Task: estimate the r2SCAN meta-GGA result for cubic BaTiO3 (space group Pm-3m).
Answer: me* 0.64 m_e
Experimentally, BaTiO3 (phase not stated) has an electron mass of 10 m_e (smallest effective mass, slightly oxygen-deficient).

Task: estimate the DFT (PBE) result for WTiTa2C2N2 (space group P3m1, No. 156) (1 + 1 superlattice).
Answer: density of states within about 0.4 eV of the Fermi energy 0.401 states/eV per atom